Simulation summary

When the reaction Ru(EtCp)2 → C14H17Ru* + H* (by C-H scission; Ru(EtCp)2 = bis(ethylcyclopentadienyl)ruthenium) at a full inhibitor layer of FC6H4NH2 (bound by FC6H4NH2 → C6H5NF* + ½ H2; 2.5 per nm²) on bare Ru(0001) surface (at a gas pressure of 10 Pa, in a 1.57 nm² simulation cell) is calculated with transition-state theory on r2SCAN+rVV10 (remark: not checked against measurements; with estimated vibrations), the Arrhenius Ea of the reaction from the adsorbed state at 250 °C is 0.99 eV, the log10 of the frequency factor for reaction of the adsorbed molecule in s⁻¹ at 250 °C is 12.8, the log10 of the rate constant from the adsorbed state in s⁻¹ at 250 °C is 3.3, the base-10 logarithm of the reverse rate coefficient in s⁻¹ at 250 °C is 4.6 and the log10 of the reaction probability per surface collision at 250 °C is -7.5.
We ran rev-vdW-DF2//r2SCAN+rVV10 on the reaction [C6H6N]* + ZrCl4 → Cl* + [C6H6N]ZrCl3 at a full inhibitor layer of aniline (bound by aniline → C6H6N* + ½ H2; 4.5 per nm²) on TiN(100) (clean surface) (1.78 nm² of surface per supercell) (remark: not checked against measurements) and found that its ΔE_rxn (separated reactants → separated products) is 0.76 eV.
We ran transition-state theory on optB88-vdW//r2SCAN+rVV10 on the reaction [C4H7O2]* + HfCp(NMe2)3 → NMe2* + [C4H7O2]Hf(C5H5)(NMe2)2* (HfCp(NMe2)3 = (cyclopentadienyl)tris(dimethylamido)hafnium) at a full inhibitor layer of butanoic acid (bound by nPrCOOH → C4H7O2* + ½ H2; 6.1 per nm²) on bare Cu(111) surface (at a gas pressure of 10 Pa, in a 1.48 nm² simulation cell) (remark: not checked against measurements; a surface atom is drawn up, over an unknown barrier; from a constrained structure, not a true saddle; with estimated vibrations) and found that its log10 of the rate constant from the adsorbed state in s⁻¹ at 250 °C is -41.1.
We ran transition-state theory on ωB97M-V//r2SCAN+rVV10 on MoO2Cl2 adsorbed on a full inhibitor layer of aniline (bound by aniline + NH2* → C6H6N* + NH3; 3.8 per nm²), less one molecule per cell, on aminated monoclinic HfO2(001), with 3.8 bridging NH2 and 3.8 bridging OH per nm² (1.06 nm² cell, gas at 10 Pa) (remark: not checked against measurements; the slab has a lower form; with estimated vibrations) and found that its log₁₀ of the equilibrium fractional surface coverage of the undissociated molecule at 400 °C, reactions excluded is -1.6.
We ran transition-state theory on optB88-vdW//r2SCAN+rVV10 on the reaction MoCl5 → MoCl4* + Cl* at a full inhibitor layer of butanethiol (bound by BuSH → C4H9S* + ½ H2; 7.0 per nm²), less one molecule per cell, on bare Rh(111) surface (at a gas pressure of 10 Pa, in a 0.99 nm² simulation cell) (remark: not checked against measurements; an inhibitor lifts off the surface, over an unknown barrier; each molecule is taken to wait as the bound ion; from a constrained structure, not a true saddle; includes a rearrangement of the surface; its electronic state is in doubt; r2SCAN+rVV10's magnetism here may be an artefact; the adsorbed precursor is ionized, so this holds only at about one per cell; the inhibitors move aside, over an unknown barrier; the reference layer relaxed to a lower form; the top may be a constrained point on the way into the layer; with estimated vibrations) and found that its Arrhenius Ea of the reaction from the adsorbed state at 400 °C is 3.87 eV and its log10 of the rate constant from the adsorbed state in s⁻¹ at 400 °C is -16.8.
When TiI4 adsorbed on a full inhibitor layer of (dimethylamino)trimethylsilane (bound by SiMe3(NMe2) + H* → SiC3H9* + C2H7N; 2.8 per nm²), less one molecule per cell, on a-SiO₂ (4.1 OH/nm²) (1.45 nm² of surface per supercell) is calculated with r2SCAN+rVV10 (remark: not checked against measurements; one patch of a glass that a learned potential made; the slab has a lower form), the molecular adsorption energy (negative if bound) is -0.56 eV.
When the reaction O-H* + Ru(cymene)(chd) → O-Ru(cymene)(chd·H)* (Ru(cymene)(chd) = (1,3-cyclohexadiene)(p-cymene)ruthenium) on hydroxylated monoclinic ZrO₂(1̄11) with 4.5 bridging OH nm⁻² (at a gas pressure of 10 Pa, in a 1.33 nm² simulation cell) is calculated with transition-state theory on rev-vdW-DF2//r2SCAN+rVV10 (remark: this method missed its lab check on sticking probabilities; a lower path may exist; the saddle may be that of another motion; with estimated vibrations), the log10 of the rate constant from the adsorbed state in s⁻¹ at 250 °C is 3.5.
When the reaction Ru(acac)2(CO)2 → Ru(acac)(CO)2* + acac* (opening one of the surface's Si-Si bonds; Ru(acac)2(CO)2 = bis(acetylacetonato)dicarbonylruthenium) on Si(100)-(2×1), with one H on each dimer atom (2.36 nm² cell, gas at 10 Pa) is calculated with transition-state theory on rev-vdW-DF2//r2SCAN+rVV10 (remark: this method missed its lab check on sticking probabilities; a higher saddle may lie on the way; a lower path may exist; other bonds change too; the product can fall back, so it assumes a further step that takes 1 s; the saddle may be that of another motion; with estimated vibrations), the log10(r_net / s⁻¹) per site at 150 °C, competing reactions neglected is -19.8, the log10(r_net / s⁻¹) per site at 250 °C, competing reactions neglected is -18.9, the log10(r_net / s⁻¹) per site at 350 °C, competing reactions neglected is -18.3 and the log10(r_net / s⁻¹) per site at 450 °C, competing reactions neglected is -17.8.
When WOCl4 adsorbed on a full inhibitor layer of butanethiol (bound by BuSH → C4H9S* + ½ H2; 6.1 per nm²) on bare W(110) surface (1.48 nm² of surface per supercell) is calculated with r2SCAN+rVV10 (remark: the adsorbed precursor is ionized, so this holds only at about one per cell), the smallest separation between an O atom of the molecule and an H atom of an inhibitor is 2.37 Å, the Δz of the precursor's W from the undisturbed layer's top heavy atom, positive above it is 2.2 Å and the net QTAIM (Bader) charge of the adsorbed species is -0.65 e.
We ran transition-state theory on r2SCAN+rVV10 on the reaction MoF6 → MoF5* + F* at a full inhibitor layer of butanethiol (bound by BuSH → C4H9S* + ½ H2; 5.9 per nm²) on bare Mo(110) (1.54 nm² cell, gas at 10 Pa) (remark: not checked against measurements; each molecule is taken to wait as the bound ion; from a constrained structure, not a true saddle; the adsorbed precursor is ionized, so this holds only at about one per cell; the inhibitors move aside, over an unknown barrier; the product can fall back, so it assumes a further step that takes 1 s; the top may be a constrained point on the way into the layer; with estimated vibrations) and found that its log10(r_net / s⁻¹) per site at 250 °C, competing reactions neglected is -1.7, its log10(r_net / s⁻¹) per site at 400 °C, competing reactions neglected is -1.4 and its log10(r_net / s⁻¹) per site at 550 °C, competing reactions neglected is -3.3.
We ran optB88-vdW//r2SCAN+rVV10 on the reaction Ru(EtCp)(NC4H4) → Ru(NC4H4)* + EtCp* (Ru(EtCp)(NC4H4) = (ethylcyclopentadienyl)(pyrrolyl)ruthenium) on uncovered cubic TaN(100) in a distorted form (1.54 nm² of surface per supercell) (remark: r2SCAN+rVV10 missed its lab check on barriers; a higher saddle may lie on the way; a structure isn't fully relaxed; crowded by its periodic images; its electronic state is in doubt; the ideal slab's distortion is peculiar to this cell) and found that its energy of the transition state with respect to the separated reactants is -1.85 eV.
When tricarbonyl(trimethylenemethane)ruthenium adsorbed on a full inhibitor layer of aniline (bound by aniline → C6H6N* + H*; 2.7 per nm²), less one molecule per cell, on pristine amorphous Al₂O₃ (1.11 nm² of surface per supercell) is calculated with transition-state theory on r2SCAN+rVV10 (remark: not checked against measurements; one patch of a glass that a learned potential made; with estimated vibrations), the Arrhenius activation energy of molecular desorption at 250 °C is 0.87 eV, the log10 of the frequency factor for molecular desorption in s⁻¹ at 250 °C is 17.6, the log10(k_des/s⁻¹) for molecular desorption at 150 °C is 7.2, the log10(k_des/s⁻¹) for molecular desorption at 250 °C is 9.2 and the log10(k_des/s⁻¹) for molecular desorption at 350 °C is 10.5.